Computed values

With HSE06, we obtain for C on the O site (C_O) in ferroelectric orthorhombic HfO2 (on the O site with 4 Hf neighbours at a mean 2.18 Å, net spin 0 μB at charge +4 and 1 μB at charge +3, in a metastable form at charge +3) (remark: it has rearranged away from the named sites; from an extrapolated curve; such values missed their lab check) a ΔE_rel at q = +3, initial geometry q = +4 of 1.31 eV and a Huang–Rhys S of the final charge state +3 after a vertical transition at the geometry of charge state +4 of 61.

Calculations on P on Ge's site next to Sb on Ge's site in diamond-cubic Ge (Fd-3m) (net spin 0 μB at charge +2 and 1 μB at charge +1) with DD-r2SCAN (remark: one charge is never the lowest (negative U); the pair isn't bound at some charges; such values missed their lab check) yield a ΔE_rel at q = +2, initial geometry q = +1 of 0.26 eV, a Huang–Rhys S of the final charge state +2 after a vertical transition at the geometry of charge state +1 of 13, an effective harmonic phonon energy of the q = +2 potential energy curve in the +2/+1 configuration coordinate diagram of 20 meV and an effective harmonic phonon energy of the q = +1 potential energy curve in the +2/+1 configuration coordinate diagram of 14 meV.

Calculations on a shorted capacitor of polar (Pca21) ZrO2 (001) on Ti-ended TiN(111) and under Mo(110) (8 cation planes thick, rock-salt TiN and bcc Mo strained to fit the film, abrupt single-domain model, polarization counted from cubic fluorite, polarized away from the top interface) with PBEsol on r2SCAN+rVV10 geometries (remark: not checked against measurements; a band edge is near the Fermi level in r2SCAN+rVV10, so carriers may spill into the film) yield an electric field in the film perpendicular to the interfaces (positive in the polarisation direction) of -5.2 MV/cm.

With optB86b-vdW on r2SCAN geometries, we obtain for Bi on the C site (Bi_C) in hexagonal Ti3SiC2 (P6_3/mmc) (remark: not checked against measurements) a heat of solution of bismuth (references: bulk Bi, diamond-phase carbon) of 8.27 eV.

Calculations on the etch step (*NH)2(*O)Si(OH) + HF(g) → (*NH)2SiF(OH) + *OH (HF breaking the Si-O back bond) on amorphous Si2N2O with 1.7 NH2, 3.4 OH and 3.4 NH per nm² (at the Si that starts bonded to O at 1.62, O at 1.66, N at 1.70 and N at 1.73 Å, whose 1.66 Å bond breaks, 1.18 nm² cell) with r2SCAN+rVV10 (remark: this method missed its lab check on barriers; a higher saddle may lie on the way; its edge-sharing tetrahedra may be unusually reactive; one patch of a glass that a learned potential made; one site of one small amorphous model; the surface is metastable, as it has a lower form) yield a barrier height ΔE‡ above the adsorbed pre-reaction complex of 1.79 eV and a transition-state energy minus the sum of the isolated reactant energies of 0.86 eV.

Calculations on an O atom (bonded to 1 In and 3 Zn; 3.52 Å from the defect) at an O vacancy holding one H (charge -1; as H on metal; the missing O was bonded to 2 In and 2 Zn; nearest metals Zn at 1.9 Å, In at 2.1 Å, Zn at 2.4 Å, In at 2.5 Å and Zn at 2.9 Å) in amorphous oxide of In and Zn in the atomic ratio 1:2 with LAK on r2SCAN geometries (remark: such values missed their lab check; a learned potential made the glass; it may ionize in a larger cell; metals trap two of the electrons, and in HSE06 such forms are almost never as stable as charge +1; includes a lasting rearrangement of the glass) yield a ¹⁷O C_Q of -1.69 MHz.

Calculations on a Sb atom (bonded to 3 Cu of the surface) of reacted SbI3 (split into Sb (on Cu) and 3 × I (on Cu)) on bare Cu(111) (coverage 1.14 per nm²) with PBEsol ΔSCF on r2SCAN+rVV10 geometries (remark: its lab check passed, but had no case like this; its calibration, in a metal, may not carry over; other products may be lower) yield a BE(Sb 3d5/2) relative to the Fermi edge with single-line experimental calibration of 527.19 eV.

With rev-vdW-DF2, we obtain for WF6(ads) on clean Au(111) (coverage 0.86 per nm², intact) (remark: the same calculation in r2SCAN+rVV10 missed its lab check; the real surface's reconstruction is left out) an adsorption energy (negative if bound) of -0.26 eV.

With r2SCAN+rVV10, we obtain for the band of the symmetric Hf-C stretch of CH bonded to two C and Hf (one mode per cell) at the reacting site after the step HfCp(NMe2)3 → Hf(C5H5)(NMe2)2* + NMe2* on clean (100) face of silicon with p(2×2)-ordered buckled dimers (1.2 nm² cell) (remark: not checked against measurements; the product may have lower forms) an IR band intensity per simulation cell (electric field along the surface normal) of 0.3 km/mol.

With RPBE ΔSCF on r2SCAN+rVV10 geometries, we obtain for a surface W atom (bonded to 10 W, and to O and Cu of the adsorbate; level with the adsorbate-free surface's top heavy atom) beside the adsorbed product of the step Cu(acac)2 → Cu(acac)* + acac* on pristine tungsten (110) substrate (coverage 0.88 per nm²) (remark: its lab check passed, but had no case like this; the product may have lower forms) a BE(W 4f7/2) relative to the Fermi edge with single-line experimental calibration of 31.34 eV and a W 4f7/2 binding energy shift relative to the substrate peak of -0.05 eV.

With HSE06//r2SCAN+rVV10, we obtain for the removal of one surface atom as GaO(g) on initially bare GaAs(110), after adsorbing 13.3 O per nm² (1.35 nm² cell) (remark: not checked against measurements; a rebuilt layer, which a real surface needn't reach; an upper bound) an energy of removal at the most favourable site found, using surface ligands where any are needed of 5.42 eV.

With DD-RSH-CAM, we obtain for Ba on the Al site (Ba_Al) in monoclinic Al7BN8 (Cm) (an ordered alloy, on the 4b site with 4 N neighbours at a mean 1.90 Å) a nearest-neighbor Ba-N distance (charge state +3) of 2.43 Å, a Ba dopant offset from the lattice site at q = +3 of 0.82 Å, a nearest-neighbor Ba-N distance (charge state +2) of 2.41 Å, a Ba dopant offset from the lattice site at q = +2 of 0.80 Å, a nearest-neighbor Ba-N distance (charge state 0) of 2.33 Å and a Ba dopant offset from the lattice site at q = 0 of 0.24 Å.

Calculations on the reaction Si3H8* → SiH3SiH2SiH2* + H* on Ni/Si-terminated NiSi(111) with 1.9 dmap (1-dimethylamino-2-propoxide) per nm² preadsorbed (1.54 nm² cell, dmap: 1-dimethylamino-2-propoxide) with harmonic transition-state theory on rev-vdW-DF2 (remark: this method missed its lab check on clean surfaces' barriers; an adsorbed state may be short-lived; it may split as it lands; the layer has a lower arrangement that the search missed; getting through the layer probably has a higher barrier; no saddle, as the path falls straight to the products) yield a log10 of the forward rate constant in s⁻¹ at 200 °C of 10.8, a log10 of the forward rate constant in s⁻¹ at 300 °C of 10.9 and a log10 of the forward rate constant in s⁻¹ at 400 °C of 11.0.

Calculations on an O atom (bonded to 4 In; 3.82 Å from the defect) at interstitial H (charge -1; as a hydroxyl; nearest metals In at 2.5 Å, In at 2.7 Å, In at 2.8 Å, In at 2.9 Å and In at 2.9 Å) in amorphous In2O3 with r2SCAN (remark: not checked against measurements; a learned potential made the glass; it may ionize in a larger cell; metals trap two of the electrons, and in HSE06 such forms are almost never as stable as charge +1; includes a lasting rearrangement of the glass; without the cell's charged background, about 0.2 eV higher per unit of positive charge; with the core hole its sign may differ) yield an initial-state O 1s core-level binding energy shift relative to the O average in the defect-free film of -0.31 eV and an O 1s binding energy shift without final-state effects, relative to the same atom in the absence of the defect of -0.14 eV.

With HSE06 at r2SCAN's lattice, we obtain for vanadium on the Si site complexed with P on the C site in 4H-SiC (P6_3mc) (4H polytype, charge +2, C3v symmetry) an average distance between the defect P atom and 3 neighboring Si atoms of 2.180 Å.

With RPBE on r2SCAN geometries, we obtain for Re on the Si site (Re_Si) in cubic RuSi (Pm-3m) (rich limits set by the pure elements or spontaneous vacancies, ignoring other compounds) (remark: not checked against measurements; may not be converged with the cell's size) a dissolution energy of Re from bulk Re (Ru-rich) of 2.94 eV and a dissolution energy of Re from bulk Re (Si-rich) of 3.41 eV.

With PBEsol on r2SCAN geometries, we obtain for dissolved Rh in Ta (Im-3m) (remark: the same calculation in r2SCAN missed its lab check) an activation energy for interstitial diffusion at equilibrium, referenced to the most stable site of 4.43 eV.

Calculations on polar Pca2₁ Hf0.25Zr0.75O2 containing Ga on 6.25% of cation sites together with compensating O-site vacancies on 1.56% of O sites (stress-free, one quasi-random Zr23Hf7Ga2O63 cell, single domain, axis 1 the long one and 3 along the polarization as counted from fluorite) with r2SCAN+rVV10 yield a clamped-ion e33 of 0.58 C/m², an e33 − e33^(0), with e33^(0) the clamped-ion term of -1.84 C/m² and a clamped-ion C33 of 438 GPa.

Calculations on the reaction O-SiMe2(OMe)* + H2O → O-SiMe2(OH)* + MeOH (co-reactant's ligand exchange; following O-H* + SiMe2(OMe)2 → O-SiMe2(OMe)* + MeOH; the grafted Si is bonded to one O of the surface) on hydroxylated α-cristobalite SiO2(101) (single silanols, 4.9 OH/nm²) (1.63 nm² cell) with transition-state theory on HSE06-D3(BJ)//r2SCAN+rVV10 (remark: r2SCAN+rVV10 missed its lab check on barriers; a higher saddle may lie on the way) yield a log10 of the barrier-crossing rate in s⁻¹ per vacant site from the gas phase at 100 °C and 1 Torr of -7.5, a log10 of the barrier-crossing rate in s⁻¹ per vacant site from the gas phase at 200 °C and 1 Torr of -5.7, a log10 of the barrier-crossing rate in s⁻¹ per vacant site from the gas phase at 300 °C and 1 Torr of -4.5, a log10 of the barrier-crossing rate in s⁻¹ per vacant site from the gas phase at 400 °C and 1 Torr of -3.7, a log10 k for the surface reaction of the adsorbed reactant (k in s⁻¹, 100 °C) of -6.3 and a log10 k for the surface reaction of the adsorbed reactant (k in s⁻¹, 200 °C) of -2.5.

With RPBE, we obtain for cubic Al3Sc (Pm-3m) (L12 structure, in shear on (110) along [001], other stresses relaxed) a true shear stress at a shear strain of 1.4% of 0.99 GPa, a true shear stress at a shear strain of 3.5% of 2.41 GPa, a true shear stress at a shear strain of 7% of 4.60 GPa, a true shear stress at a shear strain of 10.5% of 6.76 GPa, a true shear stress at a shear strain of 14% of 8.69 GPa and a true shear stress at a shear strain of 17.5% of 10.2 GPa.

With r2SCAN, we obtain for the N–Al complex (N_O–Al_Si) in zircon (ZrSiO4) (in its lowest form at each charge) (remark: not checked against measurements) a V_rel (q = +3, EF = VBM) of 7.9 Å^3 and a relaxation volume for q = +3, EF at the CBM of 21.1 Å^3.

With r2SCAN+rVV10, we obtain for wurtzite ZnS with Mg on 33.3% of the cation sites (stress-free, one quasi-random Zn32Mg16S48 cell) a cell volume divided by the number of cation sites of 40.77 Å^3, a c/a of 1.631 and a ū (cell-averaged internal parameter) of 0.3757.

With PBEsol, we obtain for the band of the torsion of CH3 bonded to Si (mixed with the skeletal bend at OH bonded to two Al; skeletal bend at Al bonded to six O; 4 modes per cell) at the reacting site before the step O-SiMe3* + Al2Me6 → O-Al2Me5* + SiMe4 (earlier: SiMe3(NMe2) binds at O-H and loses NMe2 as HNMe2) on (0001)-oriented α-Al2O3 with a hydroxylated surface (15.3 bridging OH sites/nm²) (1.4 nm² cell) (remark: not checked against measurements; less sure, as it couples to atoms that were held; rough, from few k-points) an in-plane infrared intensity Ix + Iy per cell of 43 km/mol.

With rev-vdW-DF2//r2SCAN+rVV10, we obtain for the etch step *OH + *OH → *O + H2O(g) (H2O forming from OH and a neighbouring OH; once the site has reacted with 2 HCl) on clean (010) face of beta-Ga2O3 (1.37 nm² cell) (remark: not checked against measurements; the initial surface may have a lower form; the surface is metastable, as it has a lower form) a reaction energy to separated products of 2.25 eV and an E(adsorbed products) − E(reactants), before desorption of 0.97 eV.